Relaxed structures from a DFT study of interstitial H near the interface of amorphous Al2O3 on amorphous Si3N4

They can include metastable forms and reference structures, such as a clean host or a free molecule. Learned potentials proposed many of the starting structures, and made any amorphous part.

A periodic cell (Al52HN72O78Si54, charge +1), relaxed in r2SCAN:
257
Lattice="11 0 0 0 11 0 0 0 22.616" pbc="T T T"
Si 0.873 6.202 0.137
Si 5.828 1.116 0.213
N 6.593 2.666 0.225
O 0.087 4.747 0.225
N 4.521 4.833 0.258
N 10.74 1.914 0.414
N 0.145 10.24 0.446
O 0.022 7.531 0.508
Si 6.008 4.214 0.725
Si 10.14 8.894 0.707
N 2.263 3.231 0.778
Al 2.021 9.896 0.761
Si 3.136 1.757 1.007
Al 8.794 2.352 0.959
O 8.55 0.562 1.092
N 2.192 6.032 1.177
Si 3.141 4.623 1.26
N 2.001 0.614 1.402
Si 3.317 7.305 1.389
N 6.866 9.139 1.372
Si 0.315 0.656 1.514
N 8.787 6.012 1.651
N 5.984 0.552 1.824
N 2.513 8.675 2.019
Si 7.455 10.701 1.986
N 6.425 4.623 2.331
N 9.495 8.988 2.251
H 4.968 2.403 2.385
N 4.706 6.97 2.364
Si 5.885 8.298 2.521
N 4.075 1.933 2.559
Si 8.695 7.46 2.615
N 8.837 3.143 2.676
Si 8.153 4.724 2.655
N 3.679 4.483 2.961
Si 4.831 0.271 3.12
N 10.937 0.307 3.142
Si 5.109 5.451 3.163
N 4.865 9.493 3.215
N 7.122 7.43 3.325
Si 3.204 9.22 3.481
Si 9.689 10.126 3.578
N 8.08 10.788 3.622
Si 3.32 3.008 3.784
N 2.95 10.951 3.873
Si 1.365 0.814 4.03
N 1.686 2.492 3.962
N 9.551 7.208 4.024
N 0.393 4.913 4.121
Si 8.863 3.1 4.435
N 8.434 4.969 4.434
N 5.609 0.749 4.542
Si 10.183 5.816 4.686
Si 7.233 6.41 4.712
N 5.69 5.628 4.785
Si 7.219 0.446 4.97
Si 0.703 3.559 4.992
N 2.726 8.786 5.114
N 10.042 9.505 5.147
N 7.676 2.203 5.286
N 4.022 2.817 5.361
N 10.235 2.786 5.493
N 1.203 0.207 5.641
Si 9.354 7.965 5.568
Si 2.765 10.482 5.604
Si 4.908 1.415 5.911
N 7.647 7.474 5.972
N 10.263 6.671 6.21
N 7.208 10.315 6.329
Si 10.894 10.415 6.339
Si 5.195 5.535 6.423
N 1.494 3.714 6.524
Si 2.937 7.82 6.484
N 3.837 0.294 6.621
Si 3.165 3.453 6.723
N 4.629 7.25 6.696
Si 7.19 2.924 6.809
N 9.753 0.506 7.027
N 3.782 4.968 7.064
Si 7.192 8.665 7.072
N 6.059 1.662 7.187
Si 10.04 2.167 7.179
N 1.838 6.725 7.245
N 6.286 4.398 7.258
Si 8.371 10.696 7.532
Si 0.158 6.496 7.584
N 0.454 9.426 7.612
N 8.79 9 7.662
N 8.631 2.892 7.821
N 3.187 8.99 7.816
N 3.505 2.528 8.135
Si 3.536 0.836 8.228
Si 0.869 3.92 8.158
Si 4.56 8.005 8.226
Si 2.928 5.84 8.266
N 0.254 2.371 8.482
N 10.686 5.067 8.487
N 6.188 8.428 8.547
Si 10.163 8.865 8.613
Si 1.829 9.65 8.628
N 2.052 0.32 8.813
Si 6.275 1.128 8.83
N 7.626 0.059 9.038
Si 6.048 4.082 9.045
N 10.671 7.37 8.971
N 2.148 4.59 9.083
N 4.781 0.485 9.374
N 3.822 6.895 9.384
Si 8.304 3.263 9.486
N 6.713 2.566 9.579
Si 3.27 3.427 9.611
N 7.518 4.834 9.582
Si 1.19 1.528 9.69
N 4.671 4.318 10.01
Si 10.584 6.044 9.966
N 9.925 9.802 9.965
Si 6.199 8.449 10.289
N 1.612 9.146 10.262
Si 8.393 10.342 10.431
N 2.344 2.441 10.637
Al 3.075 8.123 10.705
N 9.364 3.09 10.825
O 6.297 6.76 10.848
N 4.707 9.112 10.842
Si 7.671 5.761 10.908
O 9.222 6.208 10.942
Si 4.593 10.856 10.947
N 0.283 0.832 10.986
Si 0.305 10.041 10.959
Al 4.579 5.809 11.062
O 0.732 5.934 11.069
N 7.483 9.06 11.194
Si 9.851 1.611 11.567
N 8.656 0.452 11.663
O 3.262 0.101 11.941
O 3.444 6.912 11.955
N 5.683 0.452 12.12
Al 2.651 1.757 12.321
Al 9.226 4.02 12.432
O 7.663 4.991 12.444
O 10.985 9.568 12.425
O 4.97 5.161 12.802
Al 0.943 5.813 12.772
Al 7.358 0.32 12.885
Al 7.294 8.473 12.976
O 3.985 2.775 13.077
O 9.831 2.34 13.189
O 10.559 4.734 13.269
Al 5.356 1.78 13.427
O 1.983 4.45 13.35
Al 4.726 10.264 13.394
Al 4.289 7.285 13.492
O 6.15 7.254 13.481
O 1.43 1.71 13.712
O 1.161 7.204 13.713
Al 9.931 9.724 13.716
Al 6.485 5.5 13.819
O 8.87 8.27 13.802
O 7.092 1.798 13.917
Al 0.618 3.37 13.91
Al 3.677 4.408 13.931
O 3.914 8.889 13.94
O 6.609 9.863 13.892
O 8.74 10.915 14.245
O 4.488 0.614 14.488
Al 8.802 1.719 14.835
O 3.817 6.172 14.78
O 0.269 9.866 14.895
Al 0.992 0.54 15.045
Al 0.883 8.205 15.021
O 7.857 5.972 15.083
O 5.953 4.281 15.157
Al 8.812 7.422 15.397
O 8.747 3.429 15.491
Al 7.459 10.264 15.555
O 10.498 1.262 15.71
O 0.544 3.575 15.687
O 3.383 3.676 15.653
O 10.524 7.395 15.953
O 2.328 0.138 16.108
Al 4.246 0.267 16.2
Al 7.464 4.572 16.181
Al 3.099 6.766 16.24
O 2.191 8.281 16.205
O 8.097 8.771 16.33
O 8.158 0.868 16.425
Al 4.942 3.462 16.498
O 6.022 10.685 16.458
O 1.753 5.682 16.594
Al 10.062 3.578 16.652
Al 1.97 3.929 16.681
O 4.875 1.764 16.902
Al 0.167 6.294 17.179
Al 9.901 0.806 17.349
Al 6.615 1.311 17.293
Al 2.317 9.723 17.262
O 6.823 3.191 17.36
O 9.778 5.192 17.358
O 6.806 5.673 17.569
O 4.152 6.822 17.649
O 3.966 10.113 17.592
O 9.589 2.486 17.968
O 4.549 4.163 18.091
O 9.545 10.189 18.058
Al 5.847 6.97 18.222
Al 8.195 8.95 18.214
O 1.491 3.425 18.312
O 6.356 8.606 18.304
O 0.473 0.797 18.364
O 1.325 9.266 18.6
Al 5.415 10.106 18.607
Al 6.31 4.321 18.742
O 6.706 0.388 18.842
O 0.81 6.436 18.802
O 8.965 7.443 18.817
Al 3.652 6.222 19.285
Al 10.955 10.272 19.27
Al 1.468 1.909 19.406
Al 9.179 5.758 19.351
Al 9.209 3.141 19.529
Al 4.011 3.369 19.64
O 7.909 4.455 19.61
O 3.26 1.789 19.677
O 10.338 4.465 19.776
O 5.365 6.149 19.835
Al 1.095 4.806 19.9
Al 1.266 7.821 19.851
O 2.94 4.791 19.978
O 3.081 7.727 19.986
O 7.991 9.439 20.092
O 4.521 10.172 20.149
O 5.693 3.413 20.192
Al 7.891 0.28 20.289
O 8.115 2.07 20.371
O 10.857 8.778 20.411
O 9.785 0.248 20.453
Al 9.206 8.17 20.597
O 1.413 0.536 20.717
Al 3.325 0.349 20.928
O 1.032 3.139 20.915
O 9.091 6.439 21.076
Al 7.214 3.386 21.211
O 1.137 6.313 21.151
Al 4.105 8.71 21.158
O 5.914 8.092 21.451
Al 10.934 0.508 21.691
O 6.727 0.055 21.791
Al 5.335 6.338 21.81
O 2.897 9.783 21.901
O 6.845 5.263 22.202
Al 7.062 9.231 22.162
O 8.784 3.709 22.279
O 8.872 8.778 22.281
N 4.178 1.232 22.386
Al 8.75 5.466 22.511
O 3.916 7.441 22.468
Si 0.762 3.261 22.558

A periodic cell (Al52HN72O78Si54, net moment 1 μB), relaxed in r2SCAN:
257
Lattice="11 0 0 0 11 0 0 0 22.616" pbc="T T T"
Si 5.833 1.146 0.158
N 6.561 2.686 0.204
O 0.113 4.723 0.235
Si 0.87 6.19 0.152
N 4.516 4.856 0.252
N 10.766 1.917 0.426
N 0.121 10.228 0.448
O 0.011 7.517 0.537
Si 5.985 4.215 0.737
Si 10.129 8.883 0.714
Al 2.002 9.878 0.728
N 2.304 3.21 0.774
Al 8.898 2.379 0.967
O 8.605 0.591 1.09
Si 3.177 1.73 1.075
N 2.191 6.024 1.185
N 1.995 0.586 1.339
Si 3.149 4.615 1.268
N 6.792 9.259 1.328
Si 3.297 7.311 1.392
Si 0.334 0.64 1.527
N 8.778 6.037 1.655
N 6.125 0.707 1.899
N 2.468 8.672 2.008
Si 7.559 10.686 1.992
N 9.436 9.033 2.245
H 6.372 1.632 2.264
N 6.421 4.656 2.326
N 4.693 7.01 2.367
N 4.051 1.889 2.547
Si 5.85 8.365 2.487
Si 8.684 7.479 2.626
N 8.824 3.161 2.682
Si 8.138 4.745 2.656
N 3.673 4.495 2.958
N 4.808 9.587 3.106
N 10.957 0.303 3.16
Si 4.744 0.365 3.159
Si 5.09 5.468 3.159
N 7.099 7.506 3.296
Si 3.16 9.26 3.456
Si 9.706 10.143 3.61
N 8.107 10.827 3.642
Si 3.371 2.96 3.719
N 2.921 10.963 3.92
N 1.688 2.507 3.961
N 9.527 7.243 4.036
Si 1.363 0.837 4.087
N 0.357 4.942 4.118
Si 8.857 3.128 4.449
N 8.411 5.005 4.426
N 5.613 0.753 4.554
Si 10.147 5.836 4.694
Si 7.202 6.47 4.691
N 5.678 5.669 4.773
Si 7.22 0.481 4.989
Si 0.705 3.578 4.966
N 2.709 8.78 5.074
N 10.037 9.514 5.17
N 7.66 2.248 5.296
N 4.035 2.819 5.335
N 10.231 2.807 5.486
Si 9.314 7.991 5.593
N 1.196 0.203 5.691
Si 2.762 10.46 5.651
Si 4.914 1.439 5.924
N 7.6 7.533 5.953
N 10.193 6.674 6.228
N 7.196 10.356 6.335
Si 5.183 5.577 6.418
Si 2.882 7.81 6.445
Si 10.869 10.431 6.377
N 1.503 3.718 6.486
N 3.855 0.304 6.63
Si 3.173 3.464 6.684
N 4.58 7.278 6.67
Si 7.181 2.992 6.832
N 9.723 0.537 7.025
N 3.764 4.99 7.022
Si 7.146 8.711 7.078
N 6.058 1.721 7.199
Si 10.023 2.199 7.186
N 1.778 6.728 7.213
N 6.299 4.487 7.28
Si 0.104 6.495 7.591
N 0.391 9.424 7.647
Si 8.348 10.73 7.55
N 3.112 9.023 7.741
N 8.749 9.023 7.677
N 8.635 2.972 7.823
N 3.492 2.546 8.108
Si 0.898 3.903 8.112
Si 3.541 0.857 8.235
Si 2.898 5.857 8.228
Si 4.491 8.049 8.193
N 0.265 2.369 8.453
N 10.725 5.047 8.472
N 6.112 8.492 8.511
Si 1.788 9.67 8.624
Si 10.109 8.847 8.655
N 2.055 0.331 8.816
Si 6.272 1.218 8.854
N 7.615 0.133 9.04
N 2.151 4.594 9.042
N 10.562 7.325 9.005
Si 6.082 4.206 9.089
N 3.734 6.941 9.332
N 4.785 0.562 9.401
Si 8.321 3.365 9.507
N 6.729 2.669 9.575
Si 3.273 3.446 9.586
Si 1.183 1.542 9.692
N 7.53 4.963 9.682
N 4.652 4.358 9.991
Si 10.716 5.973 9.976
N 9.878 9.798 9.993
N 1.558 9.144 10.239
Si 6.098 8.471 10.266
Si 8.35 10.38 10.428
N 2.329 2.482 10.624
Al 3.01 8.117 10.703
N 9.389 3.066 10.807
O 6.086 6.82 10.772
N 4.609 9.148 10.792
N 0.268 0.841 10.973
O 9.453 5.78 11.044
O 0.918 6 11.039
Si 7.718 6.001 11
Si 0.281 10.063 10.954
Si 4.544 10.875 10.955
Al 4.544 5.831 11.053
N 7.394 9.117 11.138
Si 9.846 1.628 11.608
N 8.649 0.459 11.679
O 3.203 0.155 11.877
O 3.408 6.915 11.955
N 5.668 0.396 12.141
Al 9.314 4.297 12.184
Al 2.653 1.785 12.311
O 0.015 9.586 12.432
O 7.654 4.995 12.463
O 4.939 5.18 12.808
Al 1.033 5.791 12.76
Al 7.359 0.258 12.887
Al 7.373 8.327 12.859
O 4.02 2.75 13.09
O 9.923 2.285 13.217
O 10.62 4.727 13.231
O 2.008 4.391 13.348
Al 5.359 1.718 13.438
Al 4.843 10.165 13.434
Al 4.31 7.22 13.483
O 6.161 7.223 13.504
O 1.471 1.69 13.728
O 1.185 7.17 13.736
Al 9.955 9.708 13.72
Al 6.505 5.469 13.797
O 8.921 8.24 13.79
O 7.087 1.723 13.947
Al 0.574 3.319 13.879
Al 3.692 4.374 13.937
O 3.941 8.833 13.939
O 6.671 9.769 13.861
O 8.765 10.886 14.256
O 4.505 0.534 14.488
Al 8.833 1.71 14.792
O 3.81 6.135 14.792
O 0.291 9.842 14.907
Al 1.019 0.52 15.04
Al 0.896 8.182 15.029
O 7.874 5.953 15.102
O 5.956 4.258 15.156
Al 8.829 7.4 15.382
O 8.751 3.4 15.507
Al 7.487 10.23 15.528
O 10.53 1.242 15.72
O 0.537 3.578 15.673
O 3.388 3.639 15.661
O 10.537 7.369 15.964
O 2.344 0.116 16.125
Al 4.262 0.23 16.199
Al 7.471 4.546 16.167
Al 3.11 6.748 16.242
O 2.196 8.259 16.225
O 8.123 8.747 16.332
O 8.187 0.84 16.425
O 6.049 10.648 16.449
Al 4.951 3.434 16.492
O 1.774 5.66 16.63
Al 10.067 3.556 16.652
Al 1.967 3.902 16.665
O 4.896 1.731 16.891
Al 0.18 6.268 17.182
Al 9.905 0.786 17.34
Al 6.641 1.282 17.269
Al 2.327 9.705 17.273
O 6.834 3.164 17.361
O 9.791 5.169 17.386
O 6.816 5.649 17.574
O 4.172 6.811 17.646
O 3.983 10.086 17.6
O 9.6 2.466 17.976
O 4.561 4.141 18.087
O 9.542 10.178 18.09
Al 5.864 6.951 18.223
Al 8.203 8.935 18.2
O 1.501 3.398 18.305
O 6.375 8.59 18.316
O 0.476 0.78 18.369
O 1.333 9.257 18.618
Al 5.431 10.091 18.613
Al 6.323 4.293 18.731
O 6.723 0.376 18.838
O 0.782 6.427 18.821
O 8.956 7.44 18.836
Al 9.201 5.745 19.342
Al 3.663 6.207 19.272
Al 10.965 10.27 19.287
Al 1.474 1.896 19.402
Al 9.214 3.131 19.525
Al 4.015 3.358 19.633
O 7.918 4.448 19.614
O 3.268 1.775 19.696
O 10.345 4.443 19.797
O 5.366 6.146 19.84
Al 1.098 4.797 19.913
Al 1.264 7.811 19.862
O 2.941 4.783 19.967
O 3.08 7.705 19.975
O 7.971 9.436 20.145
O 5.697 3.405 20.191
O 4.535 10.158 20.158
Al 7.908 0.289 20.281
O 8.123 2.076 20.389
O 10.851 8.771 20.424
O 9.787 0.246 20.468
Al 9.202 8.156 20.605
O 1.405 0.525 20.712
Al 3.318 0.325 20.936
O 1.057 3.129 20.917
O 9.101 6.425 21.078
Al 4.095 8.69 21.149
Al 7.22 3.407 21.216
O 1.136 6.311 21.166
O 5.905 8.082 21.46
Al 10.938 0.508 21.704
O 6.741 0.085 21.788
Al 5.323 6.332 21.812
O 2.851 9.744 21.855
Al 7.062 9.248 22.111
O 6.841 5.26 22.198
O 8.783 3.721 22.309
O 8.855 8.737 22.303
N 4.186 1.141 22.417
Al 8.722 5.481 22.517
O 3.899 7.445 22.47
Si 0.81 3.248 22.563

A periodic cell (Al52HN72O78Si54, charge -1), relaxed in r2SCAN:
257
Lattice="11 0 0 0 11 0 0 0 22.616" pbc="T T T"
Si 0.867 6.213 0.144
Si 5.859 1.116 0.216
N 6.717 2.632 0.166
O 0.04 4.763 0.224
N 4.568 4.801 0.256
N 10.678 1.95 0.447
O 0.059 7.567 0.51
N 0.108 10.248 0.461
Si 6.071 4.176 0.726
Si 10.125 8.896 0.723
N 2.263 3.225 0.751
Al 1.98 9.891 0.777
H 8.352 4.022 0.973
O 8.605 0.497 1.124
Si 3.164 1.744 1.072
Al 8.72 2.292 1.099
N 2.207 6.011 1.155
N 1.953 0.624 1.334
Si 3.171 4.596 1.252
Si 3.315 7.296 1.42
N 6.867 9.116 1.378
Si 0.286 0.669 1.533
N 8.842 6.067 1.606
N 6.085 0.58 1.814
N 2.495 8.667 2.032
Si 7.488 10.652 2.002
N 6.465 4.62 2.322
N 9.484 8.994 2.268
N 4.699 6.964 2.405
Si 8.241 4.631 2.482
Si 5.868 8.306 2.539
N 4.034 1.864 2.551
Si 8.689 7.452 2.607
N 8.897 3.035 2.816
Si 4.898 0.392 3.05
N 3.686 4.463 2.955
N 10.918 0.311 3.165
Si 5.133 5.407 3.154
N 4.846 9.563 3.152
N 7.12 7.436 3.334
Si 3.197 9.274 3.472
Si 9.689 10.122 3.597
Si 3.368 2.931 3.723
N 8.077 10.759 3.653
N 2.847 10.937 3.905
N 1.685 2.493 3.995
N 9.556 7.198 4.017
Si 1.331 0.827 4.069
N 0.405 4.914 4.149
N 8.466 4.956 4.431
Si 8.859 3.114 4.518
N 5.613 0.724 4.556
Si 10.159 5.786 4.679
Si 7.265 6.368 4.686
N 5.714 5.593 4.788
Si 7.216 0.431 4.988
Si 0.713 3.555 5.011
N 2.739 8.785 5.123
N 10.034 9.496 5.173
N 7.68 2.18 5.345
N 4.027 2.792 5.358
Si 9.36 7.941 5.548
N 10.241 2.806 5.572
Si 2.718 10.485 5.602
N 1.164 0.234 5.698
Si 4.894 1.39 5.91
N 7.655 7.453 5.968
N 10.263 6.662 6.213
Si 5.206 5.517 6.416
N 7.202 10.301 6.355
Si 10.873 10.412 6.37
N 1.507 3.712 6.545
Si 2.944 7.817 6.483
N 3.811 0.278 6.628
Si 3.175 3.438 6.71
N 4.632 7.235 6.702
Si 7.176 2.893 6.846
N 9.735 0.493 7.076
N 3.794 4.952 7.069
Si 7.2 8.641 7.067
N 6.033 1.639 7.215
Si 10.033 2.158 7.216
N 1.843 6.719 7.25
N 6.285 4.378 7.282
Si 0.16 6.49 7.581
N 0.447 9.414 7.631
Si 8.351 10.682 7.567
N 8.767 8.992 7.713
N 3.187 8.971 7.841
N 8.615 2.86 7.869
N 3.493 2.521 8.145
Si 3.522 0.828 8.229
Si 0.876 3.912 8.162
Si 4.563 7.989 8.229
Si 2.933 5.827 8.261
N 0.252 2.369 8.515
N 10.688 5.058 8.489
N 6.186 8.412 8.553
Si 10.156 8.852 8.628
Si 1.825 9.64 8.638
N 2.044 0.31 8.835
Si 6.255 1.115 8.852
N 10.678 7.359 8.98
N 7.609 0.054 9.075
Si 6.037 4.068 9.058
N 2.148 4.591 9.097
N 4.76 0.473 9.387
N 3.827 6.88 9.393
Si 8.283 3.237 9.52
N 6.688 2.551 9.612
Si 3.262 3.421 9.617
N 7.509 4.811 9.605
Si 1.187 1.521 9.71
N 4.663 4.308 10.023
Si 10.581 6.03 9.966
N 9.928 9.799 9.978
Si 6.199 8.441 10.29
N 1.611 9.138 10.277
Si 8.394 10.328 10.449
N 2.339 2.438 10.653
Al 3.079 8.122 10.7
O 6.293 6.751 10.85
N 9.345 3.069 10.86
Si 7.668 5.754 10.915
O 9.213 6.211 10.937
N 4.712 9.108 10.857
N 0.286 0.822 11.016
Si 0.305 10.028 10.973
Si 4.585 10.852 10.959
Al 4.567 5.812 11.054
O 0.714 5.912 11.084
N 7.487 9.041 11.199
Si 9.852 1.597 11.6
N 8.669 0.422 11.701
O 3.257 0.099 11.952
O 3.433 6.917 11.956
N 5.681 0.46 12.125
Al 2.644 1.756 12.338
O 10.967 9.534 12.429
Al 9.216 4.004 12.464
O 7.662 4.988 12.45
O 4.959 5.176 12.793
Al 0.933 5.812 12.786
Al 7.353 0.332 12.907
Al 7.298 8.475 12.981
O 3.981 2.788 13.066
O 9.827 2.333 13.219
O 10.55 4.732 13.291
Al 5.348 1.792 13.43
O 1.976 4.457 13.37
Al 4.734 10.271 13.406
Al 4.287 7.291 13.488
O 6.144 7.262 13.472
O 1.425 1.719 13.738
O 1.163 7.212 13.711
Al 9.922 9.744 13.723
Al 6.476 5.509 13.811
O 8.866 8.285 13.821
O 7.084 1.808 13.929
Al 3.681 4.416 13.936
O 3.917 8.895 13.943
O 6.615 9.868 13.882
Al 0.615 3.379 13.95
O 8.736 10.931 14.282
O 4.45 0.633 14.474
O 3.822 6.184 14.782
Al 8.805 1.728 14.894
O 0.279 9.897 14.876
Al 0.886 8.234 15.006
Al 0.977 0.563 15.088
O 5.938 4.277 15.111
O 7.851 5.983 15.06
Al 8.818 7.425 15.422
O 8.749 3.437 15.528
O 3.38 3.671 15.634
Al 7.473 10.279 15.564
O 0.531 3.554 15.723
O 10.481 1.261 15.757
O 10.538 7.455 15.951
O 2.325 0.144 16.128
Al 4.242 0.267 16.195
Al 7.445 4.581 16.16
Al 3.079 6.774 16.236
O 2.182 8.298 16.202
O 8.095 8.786 16.341
O 6.011 10.731 16.363
O 8.151 0.899 16.474
Al 4.937 3.45 16.492
O 1.733 5.679 16.527
Al 10.05 3.628 16.725
Al 1.977 3.932 16.681
O 4.82 1.757 16.934
Al 0.187 6.34 17.177
Al 6.576 1.301 17.304
O 6.748 3.198 17.301
O 9.764 5.29 17.253
Al 2.32 9.731 17.274
Al 9.882 0.888 17.43
O 6.724 5.696 17.482
O 3.983 10.09 17.577
O 4.103 6.853 17.657
O 9.625 2.568 18.075
O 4.496 4.183 18.059
O 9.534 10.236 18.085
Al 5.807 6.976 18.203
Al 8.184 8.983 18.228
O 1.556 3.428 18.317
O 6.338 8.601 18.295
O 0.473 0.826 18.392
O 1.34 9.316 18.627
Al 6.273 4.345 18.695
O 0.969 6.506 18.748
Al 5.367 10.061 18.667
O 6.648 0.305 18.802
O 8.986 7.48 18.787
Al 9.116 5.801 19.329
Al 3.618 6.249 19.298
Al 10.951 10.312 19.301
Al 1.45 1.934 19.438
O 7.879 4.511 19.447
Al 3.968 3.384 19.612
O 10.389 4.615 19.602
O 3.236 1.797 19.724
Al 9.25 3.233 19.753
O 5.349 6.156 19.808
Al 1.101 4.866 19.895
Al 1.284 7.867 19.864
O 2.934 4.812 20.009
O 3.09 7.752 20.027
O 7.958 2.033 20.13
O 5.648 3.441 20.147
O 7.991 9.435 20.081
O 4.488 10.166 20.189
Al 7.858 0.276 20.259
O 10.852 8.799 20.408
O 9.755 0.285 20.483
Al 9.207 8.173 20.604
O 1.379 0.554 20.748
O 0.945 3.17 20.901
Al 3.303 0.356 20.984
Al 7.184 3.338 21.099
O 1.112 6.334 21.149
O 9.064 6.454 21.058
Al 4.104 8.703 21.214
O 5.924 8.078 21.448
O 8.941 3.711 21.572
Al 10.897 0.531 21.728
O 6.742 0.033 21.787
Al 5.367 6.304 21.82
O 2.863 9.767 21.92
O 6.881 5.2 22.164
Al 7.065 9.217 22.177
O 8.871 8.785 22.281
N 4.202 1.212 22.415
Al 8.812 5.331 22.454
O 3.949 7.433 22.507
Si 0.739 3.265 22.571
